1. HfZrS2Te2, Sb-for-Te substitution in a sheet, 25% Sb: DFT (PBEsol) (remark: doubtful) WF 5.3 eV
2. D024 TiPd3: DFT (r2SCAN) lattice parameter along the a axis 5.506 Å, c lattice constant 8.991 Å, density ρ 10.33 g/cm³, mean nearest-neighbour distance 2.751 Å, average distance between Ti and its 12 nearest neighbours 2.753 Å; vs expt.: a = 5.49, c = 8.98 Å (DO24)
3. CaCu2Zn3 (space group P6/mmm): HSEsol density of electronic states g(E) within roughly 0.4 eV on either side of the Fermi level 0.366 states/eV per atom
4. Fe5Pt4Ni4 (space group P-1, No. 2), Mo-for-Fe substitution (next to 4 Fe, 3 Ni and 5 Pt), 1 in 10: DFT (PBEsol) (remark: doubtful) lattice parameter along the a axis 3.653 Å, lattice parameter b 6.904 Å, c lattice constant 6.913 Å, ⟨d_NN⟩ (dopant site, 12-fold coordination) 2.627 Å, relative change in mean atomic volume 0.579 %
5. PdAl6Ge2 (space group P31m, No. 157), neutral vacancy on the Al sublattice (12-fold site), 27-atom cell: DFT (PBEsol) mean outward NN displacement Δr around the defect -0.087 Å, maximum atomic displacement in the host lattice 0.199 Å
6. ZrMnGe (space group Pnma): DFT (PBEsol) volume per atom 16 Å³ per atom
7. (110)-oriented Ca2AuGa surface (space group Amm2, No. 38), 9.1 Å film: DFT (PBEsol) (remark: doubtful: this method may have relaxed the cell to another structure than the given one) density of electronic states g(E) within roughly 0.2 eV on either side of the Fermi level 0.738 states/eV per atom
8. SrCa2Al (space group P4mm), (110) surface, 8.2 Å film: hybrid DFT (HSE06) (remark: doubtful: it includes the strain energy of another functional's geometry) surface energy 0.5 J/m2